First-principles data

optB88-vdW//rev-vdW-DF2 gives C2H5/Co(0001) (simulation cell of 0.85 nm² in the surface plane) (remark: not checked against measurements) an E_f per adsorbate at 1.2 nm⁻² (average, referenced to CH4(g) and H2(g)) of 1.09 eV, an E_f per adsorbate at 2.4 nm⁻² (average, referenced to CH4(g) and H2(g)) of 1.08 eV, an E_f per adsorbate at 3.5 nm⁻² (average, referenced to CH4(g) and H2(g)) of 1.09 eV, an E_f per adsorbate at 4.7 nm⁻² (average, referenced to CH4(g) and H2(g)) of 1.10 eV, an E_f per adsorbate at 5.9 nm⁻² (average, referenced to CH4(g) and H2(g)) of 1.25 eV and an E_f per adsorbate at 8.2 nm⁻² (average, referenced to CH4(g) and H2(g)) of 1.52 eV.
RPBE//rev-vdW-DF2 predicts that an adlayer of atomic F on Si-terminated C54-TiSi2(111) (1.36 nm² cell) (remark: not checked against measurements; the surface itself rearranges; may be far too high, as forms that rebuild the surface were set aside) has an average formation energy per adsorbate with respect to F2 gas, 15.4 adsorbates/nm² of -3.58 eV and an average formation energy per adsorbate with respect to F2 gas, 17.6 adsorbates/nm² of -3.55 eV.
rev-vdW-DF2 gives (CH3)3CN/Mo(111) (simulation cell of 1.2 nm² in the surface plane) (remark: not checked against measurements) an adsorbate formation energy, averaged over all adsorbates at 0.8/nm², with respect to CH4(g), NH3(g) and H2(g) of 1.40 eV, an adsorbate formation energy, averaged over all adsorbates at 1.7/nm², with respect to CH4(g), NH3(g) and H2(g) of 1.47 eV, an adsorbate formation energy, averaged over all adsorbates at 2.5/nm², with respect to CH4(g), NH3(g) and H2(g) of 1.47 eV, an adsorbate formation energy, averaged over all adsorbates at 3.3/nm², with respect to CH4(g), NH3(g) and H2(g) of 1.55 eV and an adsorbate formation energy, averaged over all adsorbates at 4.2/nm², with respect to CH4(g), NH3(g) and H2(g) of 1.94 eV.
r2SCAN+rVV10//rev-vdW-DF2 predicts that C-covered Al3Ta(110) surface with Al termination (atomic C adlayer) (simulation cell of 1.4 nm² in the surface plane) (remark: not checked against measurements; the surface itself rearranges) has an E_f per adsorbate at 9.3 nm⁻² (average, referenced to CH4(g) and H2(g)) of 2.27 eV and an E_f per adsorbate at 10.0 nm⁻² (average, referenced to CH4(g) and H2(g)) of 2.26 eV.
rev-vdW-DF2 predicts that an adlayer of CN on Al/Ni-terminated NiAl(110) (0.94 nm² cell) (remark: not checked against measurements; at best metastable in rev-vdW-DF2; lies above a mixture of thinner and denser layers in rev-vdW-DF2; may be far too high, as forms that rebuild the surface were set aside) has an adsorbate formation energy, averaged over all adsorbates at 11.7/nm², with respect to CH4(g), NH3(g) and H2(g) of 3.15 eV.
rev-vdW-DF2 predicts that an adlayer of CH3O on the Si-terminated (10-12) surface of TaSi2 (simulation cell of 1.53 nm² in the surface plane) (remark: not checked against measurements) has an adsorbate formation energy, averaged over all adsorbates at 0.7/nm², with respect to CH4(g), H2O(g) and H2(g) of -0.21 eV, an adsorbate formation energy, averaged over all adsorbates at 2.6/nm², with respect to CH4(g), H2O(g) and H2(g) of -0.10 eV, an adsorbate formation energy, averaged over all adsorbates at 3.9/nm², with respect to CH4(g), H2O(g) and H2(g) of -0.07 eV, an adsorbate formation energy, averaged over all adsorbates at 5.2/nm², with respect to CH4(g), H2O(g) and H2(g) of -0.05 eV and an adsorbate formation energy, averaged over all adsorbates at 6.5/nm², with respect to CH4(g), H2O(g) and H2(g) of 0.00 eV.
RPBE//rev-vdW-DF2 predicts that CH2CHCH2/CoSi2(110), Co/Si-terminated surface (simulation cell of 1.21 nm² in the surface plane) (remark: not checked against measurements) has an E_f per adsorbate at 7.4 nm⁻² (average, referenced to CH4(g) and H2(g)) of 4.39 eV.
optB88-vdW//rev-vdW-DF2 predicts that Ni/Ni(111) (simulation cell of 0.85 nm² in the surface plane) (remark: not checked against measurements; lies above a mixture of thinner and denser layers in rev-vdW-DF2) has an average formation energy per adsorbate with respect to solid Ni, 4.7 adsorbates/nm² of 0.69 eV, an average formation energy per adsorbate with respect to solid Ni, 7.1 adsorbates/nm² of 0.55 eV, an average formation energy per adsorbate with respect to solid Ni, 9.4 adsorbates/nm² of 0.40 eV, an average formation energy per adsorbate with respect to solid Ni, 11.8 adsorbates/nm² of 0.33 eV, an average formation energy per adsorbate with respect to solid Ni, 14.2 adsorbates/nm² of 0.22 eV and an average formation energy per adsorbate with respect to solid Ni, 16.5 adsorbates/nm² of 0.13 eV.
r2SCAN+rVV10//rev-vdW-DF2 predicts that Al(CH3)/Ir(211) (simulation cell of 1.09 nm² in the surface plane) (remark: not checked against measurements) has an E_f per adsorbate at 9.1 nm⁻² (average, referenced to Al(s), CH4(g) and H2(g)) of -1.84 eV and an E_f per adsorbate at 11.0 nm⁻² (average, referenced to Al(s), CH4(g) and H2(g)) of -1.54 eV.
optB88-vdW//rev-vdW-DF2 predicts that SiH3(ads) on δ-Ni2Si(100), Ni termination, axes chosen so that b < a < c (simulation cell of 1.05 nm² in the surface plane) (remark: not checked against measurements) has an E_f per adsorbate at 1.0 nm⁻² (average, referenced to SiH4(g) and H2(g)) of -1.64 eV, an E_f per adsorbate at 1.9 nm⁻² (average, referenced to SiH4(g) and H2(g)) of -1.65 eV, an E_f per adsorbate at 2.9 nm⁻² (average, referenced to SiH4(g) and H2(g)) of -1.38 eV, an E_f per adsorbate at 3.8 nm⁻² (average, referenced to SiH4(g) and H2(g)) of -1.25 eV, an E_f per adsorbate at 4.8 nm⁻² (average, referenced to SiH4(g) and H2(g)) of -1.15 eV and an E_f per adsorbate at 5.7 nm⁻² (average, referenced to SiH4(g) and H2(g)) of -0.96 eV.
r2SCAN+rVV10//rev-vdW-DF2 predicts that an adlayer of CHC on the Al-terminated (110) surface of Al3Ti (simulation cell of 1.4 nm² in the surface plane) (remark: not checked against measurements; the surface itself rearranges; may be far too high, as forms that rebuild the surface were set aside) has an E_f per adsorbate at 8.6 nm⁻² (average, referenced to CH4(g) and H2(g)) of 3.50 eV and an E_f per adsorbate at 11.4 nm⁻² (average, referenced to CH4(g) and H2(g)) of 3.67 eV.
rev-vdW-DF2 predicts that the C* adlayer on a tetragonal MoSi2(110) slab (Mo/Si termination) (simulation cell of 1.25 nm² in the surface plane) (remark: not checked against measurements; the surface itself rearranges; lies above a mixture of thinner and denser layers in rev-vdW-DF2; may be far too high, as forms that rebuild the surface were set aside) has an E_f per adsorbate at 8.0 nm⁻² (average, referenced to CH4(g) and H2(g)) of 2.49 eV.
rev-vdW-DF2 predicts that BH/Ru(0001) (simulation cell of 1.02 nm² in the surface plane) has an E_f per adsorbate at 21.6 nm⁻² (average, referenced to BH3(g) and H2(g)) of -1.55 eV and an E_f per adsorbate at 23.6 nm⁻² (average, referenced to BH3(g) and H2(g)) of -1.45 eV.
r2SCAN+rVV10//rev-vdW-DF2 gives an adlayer of iPr-amd on Co/Si-terminated CoSi(100) (1.56 nm² cell, iPr-amd: N,N'-diisopropylacetamidinate) (remark: not checked against measurements; the slab's lower magnetic state isn't used) an adsorbate formation energy, averaged over all adsorbates at 0.6/nm², with respect to CH4(g), NH3(g) and H2(g) of 5.39 eV, an adsorbate formation energy, averaged over all adsorbates at 1.3/nm², with respect to CH4(g), NH3(g) and H2(g) of 5.37 eV and an adsorbate formation energy, averaged over all adsorbates at 1.9/nm², with respect to CH4(g), NH3(g) and H2(g) of 5.71 eV.
r2SCAN+rVV10//rev-vdW-DF2 gives an adlayer of atomic Al on Al/Ru-terminated RuAl(110) (1.01 nm² cell) (remark: not checked against measurements; at best metastable in rev-vdW-DF2; the slab's lower magnetic state isn't used) an average formation energy per adsorbate with respect to solid Al, 13.8 adsorbates/nm² of -0.77 eV.
optB88-vdW//rev-vdW-DF2 predicts that an adlayer of NH on Al/Sc-terminated Al3Sc(111) (1.16 nm² cell) (remark: not checked against measurements; the surface itself rearranges) has an E_f per adsorbate at 13.8 nm⁻² (average, referenced to NH3(g) and H2(g)) of -1.19 eV.